Simulation summary

| Crystal | Space group | Case | Theory | Remark | Result | measured |
|---|---|---|---|---|---|---|
| (101)-oriented α-cristobalite SiO2 with surface concentrations of 2.4 × 10¹⁴ OSi(CH3)3/cm² and 2.4 × 10¹⁴ OH/cm² | - | C atom (in C5H2F6O2; bonded to H and 2 C) of reacted hexafluoroacetylacetone (enol) (turned into C6H5F6O2 (with CH3 from the slab, on Si)), adsorbate coverage of 0.61 per nm² | r2SCAN ΔSCF on r2SCAN+rVV10 geometries | its lab check passed, but had no case like this; one of several forms of this termination; other products may be lower | EB(C 1s) (adsorbate-free surface E_vac = 0, calibrated to one experimental line) 289.56 eV | - |
| surface reaction TiF4* + AlCl3* → AlCl3F* + TiF3* on the Al-terminated γ-TiAl(110) surface | - | - | rev-vdW-DF2 | this method puts whole depositions too far uphill | ΔrE for separately adsorbed species 0.82 eV | - |
| polar orthorhombic (Pca21) Hf0.25Zr0.75O2 with uncompensated vacancies on 3.12% of the O sites | - | stress-free, one quasi-random Zr24Hf8O62 cell | r²SCAN | not checked against measurements | orientationally averaged static dielectric constant, clamped cell 24.7; ε∞ (mean) 5.39; clamped static relative permittivity along a (long axis) 21.5; static dielectric tensor component ε22 at constant strain 26.6; κ along the polar axis c (static, fixed strain) 25.9 | - |
| the reaction CHCHCHCHC* + O* → CCHCHCHC* + OH* on Ru(0001) | - | - | r2SCAN+rVV10//rev-vdW-DF2 | not checked against measurements | ΔrE for separately adsorbed species 0.36 eV | - |
| polar orthorhombic (Pca2_1) Hf0.5Zr0.5O2, Al on 3.12% of cation sites, Y on 3.12% of cation sites, compensating O vacancies on 1.56% of O sites | - | zero external stress, single Hf15Zr15AlYO63 SQS cell, concerted ferroelectric switching via tetragonal geometry | HSE06 on r2SCAN+rVV10 geometries | - | computed E_gap (at the transition state) 5.54 eV | - |
| the reaction Al(N(CH3)2)* + H* → Al* + HN(CH3)2* on Al/Sc-terminated Al3Sc(111) | - | - | r2SCAN+rVV10//rev-vdW-DF2 | this method puts whole depositions too far uphill | ΔrE for separately adsorbed species 0.14 eV | - |
| 2H-WS2 (space group P63/mmc) with Ta replacing 2% of the W atoms (3.7×10²⁰ cm⁻³) | - | bulk layered compound, periodic impurities in the neutral charge state, lattice vectors from r2SCAN+rVV10 before doping, SOC off | r2SCAN on r2SCAN+rVV10 geometries | not checked against measurements | relative band velocity at EF (doped/undoped, with the dopant-array band-folding correction) 0.98; Bloch character of the unfolded band at the Fermi energy 87 %; Ta band character at EF 3.8 %; projected weight of the undoped band on the atom to be replaced, at the Fermi surface 1.3 % | - |
| F-covered cubic TaN(100) at a coverage of 2.6 F atoms/nm², starting from the clean surface | - | simulation cell with a 0.77 nm² cross-section parallel to the surface | rev-vdW-DF2//r2SCAN+rVV10 | the starting surface has a lower form | work function (WF) 4.69 eV; work function change upon surface modification 1.17 eV | - |
| cubic copper | Fm-3m | random substitution of copper by silicon, 12.0 defects per 100 lattice sites | PBEsol | - | mass per unit volume 8.61 g/cc; relative volume difference from the pristine crystal with the same number of sites (uncertain by 0.5 percentage points or more) 1.5 % | - |
| amorphous InGaZnO4 of low density (5.24 g/cm³) | - | Zn atom (bonded to 5 O; 3.23 Å from the defect) at an O vacancy holding one H (charge -1; as H on metal; the missing O was bonded to 2 Ga and 2 Zn; nearest metals Ga at 1.8 Å, Zn at 2.5 Å, Ga at 2.9 Å, In at 3.3 Å and Zn at 3.5 Å) | LAK on r2SCAN geometries | such values missed their lab check; a learned potential made the glass; it may ionize in a larger cell; metals trap two of the electrons, and in HSE06 such forms are almost never as stable as charge +1; includes a lasting rearrangement of the glass | C_Q (e²qQ/h) of ⁶⁷Zn 14.1 MHz | - |
| otherwise H-terminated Ge(110) | - | band of the Ge-P stretch of PH2 bonded to Ge (mixed with the motion of the slab's own bonds; one mode per cell) at the reacting site after the step PH3(g) → PH2* + H* (at two bonded surface atoms (bare Ge and bare Ge)), cell covering 1.4 square nanometres | PBEsol | not checked against measurements; the product may have lower forms | IR intensity per cell with the field normal to the surface 0.9 km/mol | - |
| W(CH3)6(ads) → W(CH2)(CH3)5(ads) + H(ads) on Si-terminated tetragonal WSi2(112) | - | - | RPBE//rev-vdW-DF2 | only an estimate, as no saddle converged; the reactant is unbound in this method, so this means little | Ea from the adsorbed reactant 1.12 eV | - |
| gaseous PbI3 | - | name: lead triiodide | ωB97X-D3(BJ) | - | E_ZPE 0.042 eV | - |
| Pt2Si | I4/mmm | r2SCAN structure | PBEsol + Boltzmann transport with a constant mean free path | the same calculation in r2SCAN missed its lab check; the mean Hall coefficient's sign depends on the scattering that is assumed; so anisotropic that a polycrystal's value can lie far from the mean | ordinary Hall coefficient R0 at 295 K in a weak field parallel to a (negative for electron-like carriers) -0.295 ×10⁻¹⁰ m³/C; ordinary part of the weak-field Hall coefficient at 295 K for H//c (RH < 0 if electron-like) 0.767 ×10⁻¹⁰ m³/C; directionally averaged low-field Hall coefficient R0 at T = 295 K 0.059 ×10⁻¹⁰ m³/C | - |
| cubic calcium fluoride | - | fluorine-vacancy-assisted migration of fluorine-site oxygen, path: the lowest for long-range travel, charge 0 | PBEsol | not checked against measurements | migration barrier 1.00 eV; migration volume ΔVm = ∂Em/∂P 0.7 Å³; strain derivative of the migration barrier for biaxial strain in the (001) plane (tensile positive), minimum over orientations -77 meV/%; biaxial strain sensitivity of the activation energy for migration, (001) plane, tension positive, signed maximum over orientations 30 meV/%; lower limit over orientations of the slope of hopping barrier versus tensile strain, uniaxial loading along [110] -45 meV/%; largest (most positive) strain coefficient of the migration energy among orientations, under uniaxial tension along [110] 8 meV/% | - |
| amorphous phase of In-Ga-Zn-O with 3:1:2 cation stoichiometry | - | Zn atom (bonded to 4 O; 3.22 Å from the defect) at an O vacancy holding two H (charge +2; as one H on metal and a hydroxyl; the missing O was bonded to 2 In and 1 Ga; nearest metals Ga at 1.8 Å, In at 2.2 Å, In at 2.4 Å, Ga at 3.4 Å and Zn at 3.5 Å) | r²SCAN | such values missed their lab check; a learned potential made the glass | C_Q (e²qQ/h) of ⁶⁷Zn 23.3 MHz; electric-field-gradient (EFG) asymmetry η 0.72 | - |
| amorphous phase of In-Ga-Zn-O with 1:3:6 cation stoichiometry | - | O atom (bonded to 1 In, 1 Ga and 2 Zn; 3.05 Å from the defect) at an O vacancy (charge 0; the missing O was bonded to 1 In, 1 Ga and 1 Zn; nearest metals Ga at 1.7 Å, In at 1.8 Å, Zn at 2.5 Å, Zn at 3.3 Å and Zn at 3.5 Å) | r²SCAN | not checked against measurements; a learned potential made the glass; with the core hole its sign may differ | O 1s binding energy shift without final-state effects, relative to the O average in the defect-free film 0.15 eV; defect-induced initial-state shift in the O 1s binding energy of the same atom 0.14 eV | - |
| gaseous SCl2 | - | name: sulfur dichloride | r2SCAN-D4//ωB97X-D3(BJ) | not checked against measurements | vertical IP 9.28 eV; EA (vertical) 0.47 eV; vertical detachment energy of the anion 3.40 eV | - |
| w-Al0.67Sc0.33N:Gd with Gd at 8.33% of cation sites | - | no applied stress, one SQS realization with cell contents Al28Sc16Gd4N48 | LDA | the same calculation in r2SCAN+rVV10 missed its lab check | εxx^∞ (x ⊥ c) 5.73; ε∞,∥ 5.96 | - |
| the gas-phase dissociation RuBr(CO)3 → RuBr(CO)2 + CO | - | - | CCSD(T)//ωB97X-D3(BJ) | not checked against measurements | bond dissociation energy D_0 1.22 eV | - |
| Cd_Ga in free-standing monolayer GaSe | - | - | r2SCAN+rVV10 | such values missed their lab check | transition level ε(+/0) measured from the VBM -0.06 eV; donor ionization energy (+/0) 2.65 eV; (+1/0) charge transition level relative to the vacuum level -6.14 eV; acceptor ionization energy (0/−) 0.82 eV; transition level ε(0/−) measured down from the CBM 1.77 eV; (0/-1) charge transition level relative to the vacuum level -5.26 eV | - |
| sublimation Ti2(C6H15NSi)2(NMe2)4(s) → Ti2(C6H15NSi)2(NMe2)4(g) (C6H15NSi has SMILES CC[Si]([N-2])(CC)CC) | - | P21/c molecular crystal with 2 formula units in the primitive unit cell | r2SCAN-D4//rev-vdW-DF2 | the same calculation in rev-vdW-DF2 missed its lab check on differences between like compounds | static energy of sublimation ΔE_sub, phonons and molecular vibrations excluded 130.9 kJ mol⁻¹; solid-to-gas enthalpy change at 298 K 129.2 kJ mol⁻¹; DFT-D4 dispersion term in the electronic sublimation energy 92.7 kJ mol⁻¹ | - |
| SiH3CH3* dissociation to CH3* + SiH3* on NiSi2(111)-Si | - | - | RPBE//rev-vdW-DF2 | - | transition-state energy relative to the gas-phase reactant 1.96 eV | - |
| an extra Cs atom in organosilicate glass (SiCOH) with two methyl groups to three Si | - | Fermi level at mid-gap | HSE06 on r2SCAN geometries | not checked against measurements; the glass is a bond-switching model | most stable charge state 1 e | - |
| the gas-phase dissociative ionization e⁻ + ZrO(OH) → Zr(OH)⁺ + O + 2 e⁻ | - | - | B2GP-PLYP-D3(BJ)//ωB97X-D3(BJ) | not checked against measurements | thermodynamic energy threshold E_thr at 0 K 13.97 eV | - |
| cubic tantalum | Im-3m | - | PBEsol | - | cohesive energy (E_coh) 8.93 eV/atom | cohesive energy = 8.1 eV per atom (bcc) |
| surface reaction CHCHC_ads → CHC_ads + CH_ads at the Co/Si-terminated (100) surface of CoSi | - | - | optB88-vdW//rev-vdW-DF2 | the same calculation in rev-vdW-DF2 missed its lab check | Ea from the adsorbed reactant 1.74 eV | - |
| NiAl | Pm-3m | slip by [001] on (110) | r²SCAN | not checked against measurements | unstable stacking fault energy γ_usf with relaxation only normal to the slip plane 1449 mJ/m²; normalised shear displacement at the peak of the γ-line, out-of-plane relaxation only 0.5; ideal shear strength (atoms relaxed only normal to the slip plane) 16.67 GPa | - |
| reaction C6H6* → cyclo[CCHCHCHCHCH]* + H* on Si-terminated C54-TiSi2(111) precovered with 18.4 Si per nm² | - | 1.36 nm² of surface per periodic cell | harmonic transition-state theory on r2SCAN+rVV10//rev-vdW-DF2 | the same calculation in rev-vdW-DF2 missed its lab check on clean surfaces' barriers; the surface itself rearranges; the layer rearranges into a lower form than its reference; the layer is metastable; only an estimate, as no saddle converged | base-10 logarithm of the reactive sticking coefficient at 300 °C -1.0 | - |
| SiGe (F-43m) with Sb on 3.7% of the Si sites (8.7×10²⁰ cm⁻³) | - | ordered alloy, periodic array of neutral dopants, at the undoped r2SCAN lattice | r²SCAN | not checked against measurements | average linear lattice strain if the cell were allowed to relax 0.324 %; dopant lattice expansion coefficient β = (Δa/a)/N 3.73 Å³; computed Eg(strained) − Eg(unstrained) for the dopant-induced lattice strain alone 0.015 eV | - |
| gas-phase dissociation Sn(O)Me → SnMe + O | - | - | CCSD(T)//ωB97X-D3(BJ) | not checked against measurements | bond dissociation energy D_0 3.66 eV | - |
| amorphous phase of In-Ga-Zn-O with 2:1:1 cation stoichiometry | - | O atom (bonded to 3 In; 3.15 Å from the defect) at an O vacancy (charge 0; the missing O was bonded to 3 In and 1 Zn; nearest metals Zn at 1.7 Å, In at 1.8 Å, In at 2.2 Å, In at 2.6 Å and Zn at 3.5 Å) | HSE06 on r2SCAN geometries | such values missed their lab check; a learned potential made the glass | ¹⁷O quadrupole coupling constant (C_Q) 5.59 MHz | - |